AlBrI$_{2}$* -> AlI$_{2}$* + Br* on γ-TiAl(110) with Al termination
functional: harmonic transition-state theory on optB88-vdW//rev-vdW-DF2
remark: the same calculation in rev-vdW-DF2 missed its lab check on barriers
log10(k$_{f}$/s⁻¹) at 200 °C: 11.8
log10(k$_{f}$/s⁻¹) at 300 °C: 11.9
log10(k$_{f}$/s⁻¹) at 400 °C: 12.0
log10 of the backward rate constant in site⁻¹ s⁻¹ at 300 °C and unit coverages: 11.8
log10 of the reactive sticking coefficient at 300 °C: 0.0

reaction Co(iPr-amd)2* → Co(iPr-amd)* + iPr-amd* on Co/Si-terminated CoSi(100), iPr-amd: N,N'-diisopropylacetamidinate
functional: harmonic transition-state theory on optB88-vdW//rev-vdW-DF2
remark: the same calculation in rev-vdW-DF2 missed its lab check on barriers; close to its periodic image, so may depend on the cell's size; the barrier may be far too high, as the path may not begin at the reactant's lowest pose; only an estimate, as no saddle converged
log10(k$_{f}$/s⁻¹) at 200 °C: -1.0
log10(k$_{f}$/s⁻¹) at 300 °C: 1.4
log10(k$_{f}$/s⁻¹) at 400 °C: 3.1